Computed values

According to r2SCAN+rVV10, trirutile LiTaWO6(001) surface has an ionization potential of 6.85 eV.
According to r2SCAN, the (310) face of dysprosium orthoarsenate (DyAsO4) (space group I41/amd) has a specific surface energy of 0.91 J/m^2.
According to r2SCAN, inverse Heusler Fe2CoAl has a volume per atom of 11.6 A^3/atom.
At the r2SCAN+U, scaled to measurement level, Mg3O2(OH)2 (space group P-3m1) shows a r2SCAN+U-derived photon energy of Mn(II) emission of 1.72 eV.